Computed values

formula & symmetry & system & theory & remark & result \\
\hline
Al₂Ga₂Ni₁₁Fe & P4/mmm, #123 & - & DFT (r2SCAN) & - & mass density 8.34 g cm⁻³; formation energy with respect to competing phases 20 meV per atom; atomization energy per atom 4.63 eV per atom; total DOS at the Fermi energy 0.51 per eV per atom \\
Bi₂PbS₄ & R-3m, #166 & - & hybrid DFT (HSE06) & - & calculated band gap Eg 1.34 eV \\
Pd₂BaSi₂ & I4/mmm, #139 & - & DFT (r2SCAN) & - & volume 21.7 A^3/atom \\
Si₃As₂O₉ & I-43m, #217 & - & DFT (r2SCAN) & - & bulk modulus B0 114 GPa \\
Mg2TiO3 & R3m & (10-14) surface & DFT (r2SCAN) & may be polar & specific surface energy 1.39 J/m2 \\
Pt₅Li₁₄B₁₀C₁₀ & R-3m, #166 & (0001) facet & r²SCAN+D4 & - & specific surface energy 0.20 J/m2 \\
CaSmPt2 & Amm2 & - & DFT (r2SCAN) & - & volume 22.9 A^3/atom \\
Nb₄AlLaSr₃SiO₁₄ & P2₁, #4 & H interstitial (Hᵢ) & a hydrogen-like model (on r²SCAN's band mass) & a hydrogen-like estimate & acceptor ionisation energy (EA − EV) 0.07 eV; depth of the deepest CTL from the closest band edge 0.07 eV \\